DFT results

CaMg14Hf in P-6m2 by r²SCAN → formation energy 0.06 eV per atom
Ta2IrAl3 in P6_3/mmc by r²SCAN → modulus of elasticity in shear 119 GPa, elastic modulus 299 GPa, Poisson's ratio σ 0.25, ρ 11.5 g/cm^3, K 201 GPa, universal anisotropy factor AU 0.02
Ag3Ni2PtO6 in C2/m by r2SCAN+U → abs(m_spin) on Ni (SOC) 1.57 μB, net spin magnetisation including spin-orbit coupling 3.02 μB per formula unit
ZrOSe in P4/nmm by r²SCAN → electron DOS effective mass 0.49 mₑ, Nc at 300 K 8.6e+18 cm⁻³, ΔE to next CB 0.42 eV, effective mass (holes) 0.54 mₑ, valence-band density-of-states effective mass 0.94 mₑ, effective density of states in the valence band at 300 K 2.3e+19 cm⁻³
SrAgCrF6 in P2_1/c by HSE → calculated minimum vertical gap between the valence and conduction bands 5.15 eV
CoInAs in Pmn2_1 by r²SCAN → wavelength at the reflectance minimum 500 nm, dip reflectance 52 %
Ba2Pd5B4 in C2/m by r²SCAN → mean ε2 over 800–2500 nm (interband only, no Drude term) 13
Ca3Zn8In3 in Immm by r²SCAN → interband ε2 at 0.5 eV 106, interband ε2 at 0.75 eV 67, interband ε2 at 1 eV 46, interband ε2 at 1.25 eV 39, interband ε2 at 1.5 eV 32, interband ε2 at 2 eV 23